Within r2SCAN+D3(BJ), a neutral S-on-Hf antisite in Hf2Zr2NbS10 (P-3m1) (45-atom cell, from the pure elements) is found to have a formation enthalpy of 7.15 eV.

Within MACE-MPA-0 (machine-learned potential), a neutral Pb vacancy (site 1 of 5) in Pb5S3SeTe (Imm2) (30-atom cell, from the pure elements) is found to have a formation enthalpy of 1.32 eV.

A neutral Te-on-Pb antisite (site 2 of 4) in Pb4Cd3S5Te2 (P1) (28-atom cell, from the pure elements) was studied in r2SCAN, where its formation enthalpy equals 1.65 eV.

Within PBEsol, a neutral Zn interstitial in MgZnO2 (Pmc21) (32-atom cell, from the pure elements) is found to have a formation enthalpy of 3.96 eV.

Within r2SCAN+D3(BJ)-ATM, a neutral O vacancy (site 3 of 3) in ScGeNbO6 (P42nm) (36-atom cell, from the pure elements) is found to have a formation enthalpy of 4.97 eV.

Within PBEsol, a neutral manganese-on-nickel antisite (next to 4 Fe, 4 Mn, 2 Ni and 2 Pd) in Ni₅PdFe₄Mn₂ (P2/m, No. 10) (supercell size: 24 atoms, reference: pure elements) (remark: doubtful) is found to have a formation enthalpy of -0.14 eV.

A neutral Al vacancy (site 2 of 3) in Ni2AgAl3 (P3m1) (24-atom cell, from the pure elements) was studied in LDA (remark: doubtful: it includes the strain energy of another functional's geometry), where its formation enthalpy equals 2.04 eV.

Within HSE06, a neutral Ti vacancy in HfTiAl4 (F-43m) (48-atom cell, from the pure elements) (remark: doubtful: it includes the strain energy of another functional's geometry) is found to have a formation enthalpy of 2.94 eV.

A neutral magnesium-on-vanadium antisite in Ru₂VMg (P4/mmm, No. 123) (supercell size: 32 atoms, reference: pure elements) was studied in PBEsol, where its formation enthalpy equals 2.04 eV.

A neutral rhodium vacancy defect in Rh₂MgSi (Fm3̄m, No. 225) (supercell size: 32 atoms, reference: pure elements) was studied in LDA (remark: doubtful: it includes the strain energy of another functional's geometry), where its formation enthalpy equals 1.45 eV.

A neutral silicon vacancy defect in Ti₅Si₃O (P6₃/mcm, No. 193) (supercell size: 36 atoms, reference: pure elements) was studied in MACE-MPA-0 (machine-learned potential), where its formation enthalpy equals 3.14 eV.

Within r2SCAN+D3(BJ), a neutral aluminum-on-copper antisite (site 2 of 3) in Al₂Cu₃Ti₅ (P3m1, No. 156) (supercell size: 40 atoms, reference: pure elements) (remark: doubtful: it includes the strain energy of another functional's geometry) is found to have a formation enthalpy of -0.79 eV.

A neutral lead vacancy defect in SnPb₂MgS₄ (P1̄, No. 2) (supercell size: 32 atoms, reference: pure elements) was studied in r2SCAN, where its formation enthalpy equals 1.13 eV.

Within LDA, the neutral sulfur self-interstitial in Zn₄Mg₃S₂Se₅ (R3m, No. 160) (supercell size: 42 atoms, reference: pure elements) (remark: doubtful: it includes the strain energy of another functional's geometry) is found to have a formation enthalpy of 0.95 eV.

A neutral sulfur vacancy defect (next to 6 Sc) in ZrSc₂S₃ (P6₃/mmc, No. 194) (supercell size: 36 atoms, reference: pure elements) was studied in PBEsol, where its formation enthalpy equals 3.84 eV.

A neutral oxygen vacancy defect (next to 1 Fe and 1 Li) in Pb₂FeLiO₆ (R3, No. 146) (supercell size: 40 atoms, reference: pure elements) was studied in BEEF-vdW (remark: doubtful: it includes the strain energy of another functional's geometry), where its formation enthalpy equals 1.19 eV.

Within PET-OMAD-S (machine-learned potential), a neutral S interstitial in defect chalcopyrite HgGa2S4 (I-4) (35-atom cell, from the pure elements) is found to have a formation enthalpy of 1.56 eV.

Within r2SCAN, a neutral nitrogen vacancy defect (next to 1 Al) in Al₃In₃N₄P₂ (P1, No. 1) (supercell size: 24 atoms, reference: pure elements) is found to have a formation enthalpy of 2.61 eV.

A neutral titanium vacancy defect (site 1 of 3) in Ti₃Si₅C₈ (Pm, No. 6) (supercell size: 32 atoms, reference: pure elements) was studied in HSE06 (remark: doubtful: it includes the strain energy of another functional's geometry), where its formation enthalpy equals 4.12 eV.

Within MS-PBEl, a neutral aluminum vacancy defect (site 2 of 2) in Al₃MnV₁₂ (Pmmm, No. 47) (supercell size: 32 atoms, reference: pure elements) (remark: doubtful: it includes the strain energy of another functional's geometry) is found to have a formation enthalpy of 3.81 eV.

A neutral sulfur vacancy defect in HgCdSSe (Pmn2₁, No. 31) (supercell size: 32 atoms, reference: pure elements) was studied in MS1 (remark: doubtful: it includes the strain energy of another functional's geometry), where its formation enthalpy equals 1.35 eV.

A neutral lanthanum vacancy defect in SnNi₂La₂ (P4/mbm, No. 127) (supercell size: 30 atoms, reference: pure elements) was studied in MS-B86bl (remark: doubtful: it includes the strain energy of another functional's geometry), where its formation enthalpy equals 3.64 eV.

Within MACE-MPA-0 (machine-learned potential), a neutral selenium-on-tellurium antisite in ZnCd₃Se₃Te (R3m, No. 160) (supercell size: 32 atoms, reference: pure elements) is found to have a formation enthalpy of -0.45 eV.

Within r2SCAN, a neutral Ti vacancy in LaTi2Rh2 (I4/mmm) (25-atom cell, from the pure elements) is found to have a formation enthalpy of 2.32 eV.

A neutral Sn-on-Mg antisite (site 3 of 5) in Mg12InSn3 (P4/mmm) (32-atom cell, from the pure elements) was studied in PET-OMat-S (machine-learned potential), where its formation enthalpy equals 0.11 eV.

A neutral germanium vacancy defect (4-fold site) in AlIr₄Sr₂Ge₃ (P4̄m2, No. 115) (supercell size: 30 atoms, reference: pure elements) was studied in MACE-MPA-0 (machine-learned potential), where its formation enthalpy equals 2.61 eV.

The neutral ruthenium self-interstitial in Pt₂IrRuLa₈ (P2/m, No. 10) (supercell size: 24 atoms, reference: pure elements) was studied in SOGGA (remark: doubtful: it includes the strain energy of another functional's geometry), where its formation enthalpy equals -0.10 eV.

Within r2SCAN-L, a neutral sulfur vacancy defect (next to 2 Mo and 1 Ti) in MoWTi₂S₈ (Pmm2, No. 25) (supercell size: 24 atoms, reference: pure elements) (remark: doubtful: it includes the strain energy of another functional's geometry) is found to have a formation enthalpy of 2.18 eV.

The neutral hydrogen interstitial in PdNb₈ (I4/mmm, No. 139) (Pd-rich environment, 27 atoms per supercell) was studied in MACE-MPA-0 (machine-learned potential), where its formation enthalpy equals -0.35 eV.

A neutral arsenic vacancy defect in MnBaAs₂O₈ (C2/m, No. 12) (supercell size: 36 atoms, reference: pure elements) was studied in PBEsol (remark: not the ground state), where its formation enthalpy equals 7.13 eV.

Within LDA, a neutral Ag vacancy (next to 5 Ag, 5 Al and 2 Y) in YAg7Al5 (C2) (26-atom cell, from the pure elements) (remark: doubtful: it includes the strain energy of another functional's geometry) is found to have a formation enthalpy of 1.34 eV.

Within HSE06, a neutral germanium vacancy defect (site 2 of 12) in Ge₆C (R3m, No. 160) (C-rich environment, 42 atoms per supercell) (remark: doubtful: it includes the strain energy of another functional's geometry) is found to have a formation enthalpy of 2.73 eV.